La₆Al₂SiS₁₄ in P3, electron transport by HSE06 + spin-orbit coupling => maximum S²σ/τ at 300 K 6.3 ×10¹⁰ W/(m K² s), maximum S²σ/τ at 600 K 12 ×10¹⁰ W/(m K² s), maximum S²σ/τ at 900 K 16 ×10¹⁰ W/(m K² s)
2H-MoS₂ in P6₃/mmc, electron transport by HSE06 + spin-orbit coupling => maximum S²σ/τ at 300 K 18 ×10¹⁰ W/(m K² s), maximum S²σ/τ at 600 K 53 ×10¹⁰ W/(m K² s), maximum S²σ/τ at 900 K 82 ×10¹⁰ W/(m K² s)
LaF₃ in Pmmn, electron transport by HSE06 + spin-orbit coupling => maximum S²σ/τ at 300 K 9.3 ×10¹⁰ W/(m K² s), maximum S²σ/τ at 600 K 25 ×10¹⁰ W/(m K² s), maximum S²σ/τ at 900 K 32 ×10¹⁰ W/(m K² s)
ordered In₀.₅Ga₁.₅O₃ in P-1, holes by r2SCAN + spin-orbit coupling (remark: The holes are so heavy that they may hop rather than move in bands, which the calculation assumes) => maximum S²σ/τ at 300 K 20 ×10¹⁰ W/(m K² s), maximum S²σ/τ at 600 K 22 ×10¹⁰ W/(m K² s), maximum S²σ/τ at 900 K 23 ×10¹⁰ W/(m K² s)
ordered SnSe₀.₅S₁.₅ in Cm, holes by r2SCAN + spin-orbit coupling (remark: The undoped crystal's own electrons and holes change the coefficient by 10 μV/K or more up to 10¹⁸ per cm³ at 900 K, and the second set's often at heavier doping and lower temperature too. Those values hang on the gap, and on giving electrons and holes the same relaxation time. r2SCAN usually makes a gap too narrow. HSE06 gives these bands a gap of 1.79 eV) => maximum S²σ/τ at 300 K 21 ×10¹⁰ W/(m K² s), maximum S²σ/τ at 600 K 37 ×10¹⁰ W/(m K² s), maximum S²σ/τ at 900 K 56 ×10¹⁰ W/(m K² s)
Ga₅O₇(OH) in P6₃mc, electron transport by r2SCAN + spin-orbit coupling => maximum S²σ/τ at 300 K 2.2 ×10¹⁰ W/(m K² s), maximum S²σ/τ at 600 K 6.0 ×10¹⁰ W/(m K² s), maximum S²σ/τ at 900 K 11 ×10¹⁰ W/(m K² s)
BaAu₂SiSe₃S in P1, electron transport by r2SCAN + spin-orbit coupling => largest ratio of power factor to scattering time at 300 K with a thermopower of at least 100 μV/K in magnitude 2.3 ×10¹⁰ W/(m K² s), largest ratio of power factor to scattering time at 600 K with a thermopower of at least 100 μV/K in magnitude 7.4 ×10¹⁰ W/(m K² s), largest ratio of power factor to scattering time at 900 K with a thermopower of at least 100 μV/K in magnitude 20 ×10¹⁰ W/(m K² s)
Hf₂Pt₂InSb in I-42d, electron transport by HSE06 + spin-orbit coupling => maximum S²σ/τ at 300 K 13 ×10¹⁰ W/(m K² s), maximum S²σ/τ at 600 K 32 ×10¹⁰ W/(m K² s), maximum S²σ/τ at 900 K 51 ×10¹⁰ W/(m K² s)